According to r2SCAN meta-GGA, Rh3Ga [Fmmm] has a mean atomic volume of 13.7 Å^3/atom.

At the BEEF-vdW level, Sc3GaO [Pm-3m] shows a mean atomic volume of 16.7 Å^3/atom.

According to HSE06 hybrid DFT, Ag2BiGaSe4 [I-4] (in the unit cell of Ag2InGaSe4) has a mean nearest-neighbour distance of 2.492 Å and a mean Bi-site bond distance (CN = 4) of 2.781 Å.

At the DFT (PBEsol) level, ordered AlP0.5As0.5 [Pmc21] (at 6 GPa) (remark: without LO-TO splitting) shows a highest optical phonon frequency at Γ of 464 cm^-1.